Computed values

PET-OMat-S (machine-learned potential) gives Ti on the vanadium site (Ti(V)) in cubic vanadium monocarbide (1 in 16) a substitution energy of -0.78 eV. PBEsol+D3(BJ) predicts that Cl substituting for Se (site 2 of 6) in MgCd4ZnSe6 (Pm) (1 in 12) (remark: doubtful: it includes the strain energy of another functional's geometry) has a substitution energy of 0.47 eV.